Calculated properties

| Crystal | Symmetry | Case | Functional | Remark | Result |
|---|---|---|---|---|---|
| RuRh8 | I4/mmm | -1% biaxial strain in the (001) plane | PET-OMAD-S (machine-learned potential) | - | energy relative to the unstrained structure 4.372 meV/atom; average in-plane stress (σxx + σyy)/2 (tensile > 0) -5.320 GPa |
| Sn5SSe3Te | I4mm | on the lattice of Pb5SSe3Te | r²SCAN | - | average nearest-neighbor distance ⟨dNN⟩ 2.797 Å; average nearest-neighbor distance at the 6-coordinate Sn site 3.133 Å |
| Mg2Hg3SSe4 | R3m | - | PBEsol | - | volume per atom 27.1 Å³ per atom |
| monoclinic Hf₃PtS₂Se₆ | P2/m, no. 10 | +1% axial strain in the [010] direction | MN15-L | - | computed direct band gap 0.705 eV |
| rhombohedral vanadium trioxide | - | +3% axial strain in the [11-20] direction | r²SCAN | doubtful | energy relative to the unstrained structure 2.589 meV/atom |
| rhombohedral Mo₃Co₂Cu₃ | R32, no. 155 | - | LDA | doubtful: it includes the strain energy of another functional's geometry | E_f 0.33 eV atom⁻¹ |
| rhombohedral CoPtCu₅ | R3m, no. 160 | - | PBEsol | - | volume per atom 11.9 Å³ per atom |
| CsMnVF6 | P312 | - | HSE06 | - | highest spin moment of any atom 4.644 μB |
| tetragonal V₆CrRu | P4/mmm, no. 123 | - | SevenNet-0 (machine-learned potential) | - | stiffness matrix element C11 172.5 GPa; stiffness matrix element C12 226.3 GPa; stiffness matrix element C13 171.3 GPa; stiffness matrix element C33 245.2 GPa; stiffness matrix element C44 -43.45 GPa |
| orthorhombic Co₂Pd₆Ni | Fmmm, no. 69 | (001) biaxial strain, ε = -1.5% | PBEsol | - | net magnetic moment μ 0.75 μB per atom |
| tetragonal Ta₄V₅ | I4/mmm, no. 139 | using the Ta₄Nb₅ cell parameters | r²SCAN | - | N(E) within ~0.2 eV of EF 1.835 states/eV per atom |
| trigonal Hf₂SnSe₆ | P-31m, no. 162 | - | r2SCAN+D3(BJ) | - | computed band gap 0.23 eV |